When Co substituting for Fe in FeIr2 (P-3m1) (1 in 9) is calculated with PBEsol, the density of states within about 0.4 eV of the Fermi energy is 1.078 states/eV per atom, the electron spin polarization in an energy window around EF is -2.69 %, the total magnetic moment per cell is 19.55 Bohr magnetons and the largest single-site spin moment (m_max) is 2.380 Bohr magnetons.
We ran r2SCAN+SOC on neutral germanium on the palladium site (GePd) in GePdPt2 (No. 69) (32-site supercell) and found that its density of states within about 0.4 eV of the Fermi energy is 0.396 states/eV per atom.
When Co2Nb (No. 194) is calculated with r2SCAN, the density of states within about 0.4 eV of the Fermi energy is 1.137 states/eV per atom, the electron spin polarization in an energy window around EF is -20.24 % and the largest single-site spin moment (m_max) is 1.810 Bohr magnetons.
We ran HSE06 on a neutral nitrogen-site vacancy (VN) (site 4 of 5) in C3N5Ta3W5 (No. 6) (32-site supercell) and found that its density of states within about 0.4 eV of the Fermi energy is 0.300 states/eV per atom.
We ran PBEsol on Ba2Mg4Sn3Bi (P-4m2) and found that its density of states within about 0.4 eV of the Fermi energy is 0.197 states/eV per atom.
We ran PBEsol on yttrium at the silver position (YAg) in phi-AgIn2 (with 25% yttrium) and found that its density of states within about 0.4 eV of the Fermi energy is 0.413 states/eV per atom.
We ran MS1 on iridium at the platinum position (IrPt) in Al4Pt3Rh (No. 146) (substitution level 1/12) and found that its density of states within about 0.4 eV of the Fermi energy is 0.431 states/eV per atom.
When cobalt at the titanium position (CoTi) in ordered Zr0.5Ti0.5Te2 (No. 10) (substitution level 1/4) is calculated with HSE06, the density of states within about 0.4 eV of the Fermi energy is 0.182 states/eV per atom.
We ran HISS on Br substituting for Se in Sc5Se4 (I4/m) (1 in 12) and found that its density of states within about 0.4 eV of the Fermi energy is 0.596 states/eV per atom.
We ran HSEsol on boron at the carbon position (BC) in CFe2MnSc (No. 123) (substitution level 1/8) and found that its density of states within about 0.4 eV of the Fermi energy is 0.363 states/eV per atom, its electron spin polarization in an energy window around EF is -16.84 %, its total magnetic moment per cell is 32.83 Bohr magnetons and its largest single-site spin moment (m_max) is 3.097 Bohr magnetons.
When Co4Ge2Hf2Si2Ta (No. 44) is calculated with PBEsol, the density of states within about 0.4 eV of the Fermi energy is 0.609 states/eV per atom and the mixing energy relative to Ta3Co4Ge2Si2 and Hf3Co4Ge2Si2 in the Immm structure is -13.79 meV per atom.
We ran r2SCAN on gallium at the aluminum position (GaAl) in Al2Ir3Mn (No. 123) (substitution level 1/8) and found that its density of states within about 0.4 eV of the Fermi energy is 0.302 states/eV per atom, its total magnetic moment per cell is 0.063 Bohr magnetons and its largest single-site spin moment (m_max) is 3.939 Bohr magnetons.
We ran PBEsol on In substituting for Sn (site 3 of 3) in Ni5Sn7 (I4mm) (1 in 21) and found that its density of states within about 0.4 eV of the Fermi energy is 0.431 states/eV per atom.
When Al3FeNi4 (No. 65) is calculated with PBEsol (remark: not the ground state), the density of states within about 0.4 eV of the Fermi energy is 0.746 states/eV per atom, the electron spin polarization in an energy window around EF is -36.55 %, the largest single-site spin moment (m_max) is 2.561 Bohr magnetons, the MAE (positive for easy axis) is -0.042 meV per atom, the magneto-crystalline anisotropy energy (MAE) per volume (positive values favour an easy axis) is -0.578 MJ/m³ and the atomic orbital magnetic moment (most magnetic element) is 0.058 Bohr magnetons.
We ran r2SCAN+D3(BJ)+SOC on a neutral Sn interstitial in SrMgAlSn2 (I-4m2) (45-atom cell) and found that its density of states within about 0.4 eV of the Fermi energy is 0.321 states/eV per atom.
We ran PBEsol on AuGa2SrZn (No. 119) and found that its density of states within about 0.4 eV of the Fermi energy is 0.423 states/eV per atom.